formula; symmetry; system; method; vacancy-induced change in total magnetic moment [μB]
InNTi2 MAX phase; -; neutral V_{N}; DFT (LDA); 0.00
AgCdCuSe4Sn; I-4, #82; neutral V_{Se}; DFT (r2SCAN); 0.00